EuRhF6 (No. 225) by r²SCAN => magnetisation μ_0M 0.47 T
CaNi2O4 (Pnma) by r2SCAN+U => magnetisation μ_0M 0.34 T, spin polarization at the Fermi level 100 %